ZrCuAu in I4mm; r2SCAN; formation enthalpy: -0.38 eV per atom
La3Cu4 in Immm; r2SCAN (remark: the magnetic order is undecided); magnetic moment: 0.09 μB/atom
(001)-oriented NaLaTiO4 surface in P4/nmm; r2SCAN; E_surf: 0.45 J/m²
Rb2HgSiSe4 in I-42m, (211) surface; r2SCAN; E_surf: 0.28 J/m²
(110)-oriented PrIr2Zn4 surface in P42/mnm; r2SCAN; molecular H2 adsorption energy (DFT, r2SCAN): -0.08 eV
(111)-oriented ordered Hf0.75Ti0.25V2 surface in Cm; r2SCAN; E_surf: 2.19 J/m²
NaLaSe2 in R-3m; r2SCAN; formation enthalpy: -2.03 eV per atom
(211)-oriented In2GeSe surface in I-42d; r2SCAN; E_surf: 0.54 J/m²